DFT results

Crystal	Method	Distance to the nearest Co atom (at its lowest site) [Å]	Height above the clean surface's outermost atom (at its lowest site) [Å]	Bader charge (at its lowest site) [e]	Magnitude of its Hirshfeld spin moment (at its lowest site) [μB]	Energy in the hcp hollow less that in the fcc hollow [eV]
a single Cu adatom on Co(0001) under 3% of biaxial compression	RPBE	2.43	1.98	0.04	0.09	-0.013